amorphous oxide of In and Zn in the atomic ratio 1:3, In atom (bonded to 5 O; 3.72 Å from the defect) at an O vacancy holding two H (charge +2; as one H on metal and a hydroxyl; the missing O was bonded to 1 In and 3 Zn; nearest metals Zn at 1.9 Å, Zn at 1.9 Å, In at 2.4 Å, Zn at 2.5 Å and Zn at 3.0 Å) by HSE06 on r²SCAN geometries (remark: such values missed their lab check, which had only other elements; a learned potential made the glass; the sign means little, as η is near 1) -> QCC C_Q for In-115 284 MHz
low-density a-InGaZnO4 (ρ = 4.75 g/cm³), In atom (with a share of the trapped electrons; neighbours O at 2.06, 2.13 and 2.22 Å; nearest metal Zn at 2.92 Å; 5.11 Å from the defect) at interstitial H (charge -1; as a hydroxyl; nearest metals Zn at 2.3 Å, In at 2.6 Å, In at 2.7 Å, In at 2.8 Å and Ga at 2.9 Å) by HSE06 on r²SCAN geometries (remark: such values missed their lab check, which had only other elements; a learned potential made the glass; metals trap two of the electrons, and in HSE06 such forms are almost never as stable as charge +1; includes a lasting rearrangement of the glass) -> QCC C_Q for In-115 263 MHz, EFG asymmetry parameter η 0.74
amorphous In-Ga oxide (In:Ga = 1:1), In atom (bonded to 5 O at 2.08 to 2.23 Å), defect-free, quenched sample 2 by HSE06 on r²SCAN geometries (remark: such values missed their lab check, which had only other elements; a learned potential made the glass) -> QCC C_Q for In-115 -240 MHz
amorphous oxide of In and Ga in the atomic ratio 3:1, In atom (bonded to 5 O; 3.88 Å from the defect) at an O vacancy (charge +2; the missing O was bonded to 3 In; nearest metals In at 2.2 Å, In at 2.3 Å, In at 2.3 Å, In at 3.6 Å and In at 3.6 Å) by HSE06 on r²SCAN geometries (remark: such values missed their lab check, which had only other elements; a learned potential made the glass) -> QCC C_Q for In-115 -333 MHz
a-In–Ga–Zn–O with cation ratio In:Ga:Zn = 5:1:6, In atom (bonded to 5 O; to 6 O without the defect; 2.13 Å from the defect) at an O vacancy (charge 0; the missing O was bonded to 4 In; nearest metals In at 1.5 Å, In at 2.1 Å, In at 2.2 Å, In at 2.6 Å and Zn at 3.7 Å) by DFT-r2SCAN (remark: such values missed their lab check, which had only other elements; a learned potential made the glass) -> QCC C_Q for In-115 -183 MHz, EFG asymmetry parameter η 0.70
amorphous In-Ga-Zn oxide (In:Ga:Zn = 5:1:3), In atom (with a share of the trapped electrons; neighbours O at 2.26, 2.32, 2.47 and 2.51 Å; nearest metal Ga at 3.12 Å; 3.08 Å from the defect) at interstitial H (charge -1; as a hydroxyl; nearest metals Zn at 2.4 Å, In at 2.5 Å, In at 2.6 Å, In at 2.9 Å and In at 3.1 Å) by HSE06 on r²SCAN geometries (remark: such values missed their lab check, which had only other elements; a learned potential made the glass; it may ionize in a larger cell; metals trap two of the electrons, and in HSE06 such forms are almost never as stable as charge +1; includes a lasting rearrangement of the glass) -> QCC C_Q for In-115 -217 MHz, EFG asymmetry parameter η 0.43
a-In–Ga–Zn–O with cation ratio In:Ga:Zn = 3:2:1, In atom (bonded to 5 O; to 6 O without the defect; 2.23 Å from the defect) at an O vacancy (charge +2; the missing O was bonded to 2 In and 2 Ga; nearest metals In at 2.2 Å, Ga at 2.2 Å, Ga at 2.3 Å, In at 2.4 Å and In at 3.0 Å) by DFT-r2SCAN (remark: such values missed their lab check, which had only other elements; a learned potential made the glass; includes a lasting rearrangement of the glass) -> QCC C_Q for In-115 -263 MHz, EFG asymmetry parameter η 0.56
a-In–Ga–Zn–O with cation ratio In:Ga:Zn = 3:1:2, In atom (bonded to 6 O; 2.57 Å from the defect) at interstitial H (charge +1; as a hydroxyl; nearest metals Zn at 2.3 Å, Zn at 2.3 Å, Zn at 2.5 Å, In at 2.6 Å and In at 2.7 Å) by DFT-r2SCAN (remark: such values missed their lab check, which had only other elements; a learned potential made the glass) -> QCC C_Q for In-115 -160 MHz, EFG asymmetry parameter η 0.83